BaZn2 (space group Imma), (110)-oriented surface, 8.4 Å film | PBEsol | computed band gap 0.0 eV
V2O3F3 (space group P1), point defect Mo_V (site 1 of 4), 1 in 12 | HSE06 | substitution energy 1.4 eV
CaCu2Al (space group R3m) | PBEsol (remark: without LO-TO splitting) | highest zone-center phonon frequency 299 cm⁻¹
CrZn4, slab model of the (110) surface, about 13 Å thick ({210} on the underlying cubic axes), with Ag for the outermost Zn | PBEsol+DMFT | largest lasting moment of a d shell in the paramagnet 3.872 μB | largest instantaneous moment of a d shell 4.008 μB
VMnFeCo (space group F-43m) | r²SCAN (remark: doubtful) | lattice constant a 5.823 Å | density 7.425 g/cm³ | mean distance to the nearest neighbour 2.521 Å | shortest distance between two atoms 2.521 Å
ZrCu2Si2 (space group I4/mmm), (100)-oriented surface, 11.2 Å film | r2SCAN+SOC | density of states within about 0.2 eV of the Fermi level 0.422 states/eV per atom
K3YCl6 (space group R-3), point defect Ne_i⁰, 30-atom cell | r2SCAN+rVV10 (remark: doubtful: the cell, or its vacuum, may be too small for this result) | computed widest gap near the Fermi level 5.689 eV | computed gap between filled and empty levels 5.689 eV
Ba4Ag3Al (space group Pmm2) | r²SCAN | formation energy -0.2 eV per atom
infinite-layer SrCuO2 (space group P4/mmm), point defect As_Cu, 1 in 8 | PBEsol (remark: doubtful) | substitution energy -0.8 eV
Cs4CuBr3 (space group Cmmm) | r²SCAN | volume 49 Å³ per atom
CuAsF5 (space group C2/c), S substituting for F (next to 1 As), 1 in 20 | r2SCAN+D3(BJ) (remark: not the ground state; doubtful) | net spin moment of the cell 5 μB
HgZn2Te3 (space group Imm2) | HSE06 | volume 31 Å³ per atom
YCo2Si2 (space group I4/mmm) | rev-vdW-DF2 | density of states within about 0.2 eV of the Fermi level 0.584 states/eV per atom
PtTeSe4, point defect Pt_Se⁰ (next to 2 Pt and 1 Te) in a sheet, 36-atom cell | r²SCAN (remark: doubtful) | electron affinity 4.7 eV
FeCo3 (space group R-3m), point defect V_Co⁰ (next to 12 Co), 36-atom cell | PBEsol | mean outward shift of the defect site's first shell of neighbours -0.023 Å | largest shift of a host atom 0.043 Å
Mn3Sb2 (space group R-3m), (10-11)-oriented surface, 13.4 Å film | r²SCAN (remark: doubtful) | work function 4.3 eV
NbPt2 (space group Immm), (110) surface, 6.8 Å film | r²SCAN | work function 4.7 eV
TaRu3Al2 (space group P4/mmm) | LDA | density of states within about 0.4 eV of the Fermi level 0.439 states/eV per atom
Nb6CN2 (space group P-31m), (10-10)-oriented surface, 18.4 Å film | PBEsol | surface energy 3.0 J/m²
A15 Mo3Pt, point defect Ir_Pt, 12.5% Ir | r2SCAN+SOC (remark: doubtful) | density of states within about 0.4 eV of the Fermi level 0.991 states/eV per atom
Cs2CaCl2I2 (space group I4/mmm), point defect Br_I, 1 in 10 | TM (remark: doubtful: it includes the strain energy of another functional's geometry) | substitution energy -0.4 eV
HfPt4Se10 (space group P-3m1), point defect V_Se⁰ (site 3 of 5), 45-atom cell, from the pure elements | PET-MAD-S 1.6 (machine-learned potential) (remark: doubtful: it includes the strain energy of another functional's geometry) | formation energy 2.0 eV
ilmenite-type MgGeO3 (space group R-3), (10-11)-oriented surface, 12.3 Å film | HSE06 | surface energy 1.7 J/m²
Ga3Al3N4P2 (space group P3m1), point defect Ga_P⁰ (site 1 of 2), 36-atom cell | SG4 | density of states within about 0.4 eV of the Fermi level 0.091 states/eV per atom
HfPtSe2Te2 (space group Cm), isolated sheet, 2 layers | r2SCAN+D3(BJ) (remark: doubtful) | ionization potential 5.1 eV
SrZnO2 (space group R-3m) | r²SCAN | mean electron effective mass 0.54 electron masses
MgRhZn, slab model of the (001) surface, about 14 Å thick (on the ordered crystal's own axes), with Ag for the outermost Mg | mBEEF | density of states within about 0.2 eV of the Fermi level 0.353 states/eV per atom
Ti5NbIr6 (space group Immm), (010)-oriented surface, 10.5 Å film | r²SCAN | work function 4.4 eV
CuAu5 (space group P2/m) | PBEsol (remark: doubtful: the k-mesh, or the interpolation on it, may be too coarse) | lattice constant a 3.984 Å | lattice constant b 4.054 Å | lattice constant c 6.310 Å | mean distance to the nearest neighbour 2.780 Å
K2CdGeO4 (space group I-4), (100)-oriented surface, 5.9 Å film | PBEsol | electron affinity 2.1 eV
Ca2ZrSnS6 (space group P21/c), (010) surface, 10.5 Å film | PBEsol | mean distance to the nearest neighbour 2.514 Å | distance between the film's outermost nuclei 9.333 Å | shortest distance between two atoms 2.356 Å
γ-Mg2GeO4, point defect Lu_Mg, 1 in 8 | r²SCAN | lattice constant a 8.398 Å | mean distance from the doped site to its 6 nearest neighbours 2.173 Å | change in volume per atom 5.556 %